Compound & Symmetry & System & Method & Remark & Result \\
\hline
Sn2InSbSe5 & Cmc21 & - & r2SCAN+rVV10 & - & cell volume per atom 27.4 A^3/atom \\
Pt-Ti-Ni-Al compound Pt3Ti2NiAl9 & R3 & - & SevenNet-l3i5 (machine-learned potential) & - & E_f -0.65 eV per atom \\
AlBN2 & Pc & - & BLYP & doubtful: it includes the strain energy of another functional's geometry & E_f -1.20 eV per atom \\
Ti3WGeSi7 & P2 & neutral missing Ti atom (next to 10 Si, 2 Ti and 2 W), 36-atom host supercell & r2SCAN meta-GGA & - & average outward displacement of the defect's nearest neighbors -0.033 Å; greatest distance moved by any host atom 0.171 Å \\